Computed values

CdI2-type TiTe2 (temperature: 300 K) was studied in r2SCAN+rVV10, where its median group velocity vg of the heat carriers in the most thermally resistive direction equals 0.96 km s⁻¹ and its median lifetime of heat-carrying phonons along the direction of lowest thermal conductivity equals 52 ps.
PtGeO4 (C2/m) (at 600 K) was studied in r2SCAN+rVV10, where its median velocity of phonons carrying heat along the best-conducting direction equals 3.4 km s⁻¹ and its median phonon lifetime (heat-carrying modes, κ_max direction) equals 10 ps.
beta-GaS (P63/mmc) (at 600 K) was studied in r2SCAN+rVV10, where its median group velocity vg of the heat carriers in the most thermally resistive direction equals 1.2 km s⁻¹ and its median lifetime of heat-carrying phonons along the direction of lowest thermal conductivity equals 33 ps.
Within r2SCAN+rVV10, trigonal AlSiTe3 (P-31m, no. 162) (temperature: 600 K) is found to have a median group velocity vg of the heat carriers in the most thermally resistive direction of 1.3 km s⁻¹ and a median lifetime of heat-carrying phonons along the direction of lowest thermal conductivity of 25 ps.
Within r²SCAN, rhombohedral TlBS2 (R-3m, no. 166) (temperature: 600 K) is found to have a median group velocity vg of the heat carriers in the most thermally resistive direction of 1.3 km s⁻¹ and a median lifetime of heat-carrying phonons along the direction of lowest thermal conductivity of 4.5 ps.
Within r2SCAN+rVV10, monoclinic AsP3 (Cm, no. 8) (temperature: 600 K) is found to have a median velocity of phonons carrying heat along the best-conducting direction of 2.7 km s⁻¹ and a median phonon lifetime (heat-carrying modes, κ_max direction) of 8.4 ps.
monoclinic chromium tin selenide CrSnSe3 (P2_1/m, no. 11) (temperature: 300 K) was studied in r2SCAN+rVV10, where its median group velocity vg of the heat carriers in the most thermally resistive direction equals 1.4 km s⁻¹ and its median lifetime of heat-carrying phonons along the direction of lowest thermal conductivity equals 110 ps.
orthorhombic rubidium thorium sulfide Rb2Th2S5 (Cmce, no. 64) (temperature: 600 K) was studied in r2SCAN+rVV10, where its median group velocity vg of the heat carriers in the most thermally resistive direction equals 1.7 km s⁻¹ and its median lifetime of heat-carrying phonons along the direction of lowest thermal conductivity equals 8.0 ps.
Within r2SCAN+rVV10, CrSb2S6 (C2/m) (at 600 K) is found to have a median group velocity vg of the heat carriers in the most thermally resistive direction of 1.6 km s⁻¹ and a median lifetime of heat-carrying phonons along the direction of lowest thermal conductivity of 31 ps.
Within r2SCAN+rVV10, tetragonal BaSr3Sb2O (I4mm, no. 107) (temperature: 300 K) is found to have a median velocity of phonons carrying heat along the best-conducting direction of 1.7 km s⁻¹ and a median phonon lifetime (heat-carrying modes, κ_max direction) of 10 ps.
Within r²SCAN, orthorhombic calcium scandium sulfide CaSc2S4 (Pnma, no. 62) (temperature: 600 K) is found to have a median velocity of phonons carrying heat along the best-conducting direction of 2.3 km s⁻¹ and a median phonon lifetime (heat-carrying modes, κ_max direction) of 1.3 ps.
Within r2SCAN+rVV10, RbCaAs (P4/nmm) (at 600 K) is found to have a median group velocity vg of the heat carriers in the most thermally resistive direction of 1.4 km s⁻¹ and a median lifetime of heat-carrying phonons along the direction of lowest thermal conductivity of 4.9 ps.
Within r2SCAN+U+rVV10, MgNi3F8 (R-3m) (at 300 K) is found to have a median velocity of phonons carrying heat along the best-conducting direction of 2.7 km s⁻¹ and a median phonon lifetime (heat-carrying modes, κ_max direction) of 6.7 ps.
Within r²SCAN, KMgP (P4/nmm) (at 600 K) is found to have a median group velocity vg of the heat carriers in the most thermally resistive direction of 1.8 km s⁻¹ and a median lifetime of heat-carrying phonons along the direction of lowest thermal conductivity of 4.5 ps.
Within r2SCAN+rVV10, orthorhombic gold fluoride AuF2 (Immm, no. 71) (temperature: 300 K) is found to have a median velocity of phonons carrying heat along the best-conducting direction of 3.6 km s⁻¹ and a median phonon lifetime (heat-carrying modes, κ_max direction) of 6.4 ps.
Within r²SCAN, SrGaAsO (P63mc) (at 300 K) is found to have a median velocity of phonons carrying heat along the best-conducting direction of 1.7 km s⁻¹ and a median phonon lifetime (heat-carrying modes, κ_max direction) of 13 ps.